| Formula | Space group | Method | one-dimensional r.m.s. amplitude of vibration of potassium atoms at 0 K [angstrom] | one-dimensional r.m.s. amplitude of vibration of nickel atoms at 0 K [angstrom] | one-dimensional r.m.s. amplitude of vibration of sulfur atoms at 0 K [angstrom] |
|---|---|---|---|---|---|
| K2Ni3S4 | Fddd | r²SCAN | 0.068 | 0.046 | 0.053 |